Computed values

| Formula | Space group | Functional | Result |
|---|---|---|---|
| monoclinic Ag₂InGaO₄ | P2/m | PBEsol | hole mass (harmonic mean over directions) 0.658 m_e; shear modulus (Hill average) 38.97 GPa; Young's modulus (Hill average) 106.8 GPa; Poisson's ratio (Hill average) 0.371; longitudinal speed of sound in a polycrystal 5.104 km/s |
| monoclinic Sc₂In₂AlBN₆ | Cm | LDA | hole mass (harmonic mean over directions) 1.268 m_e |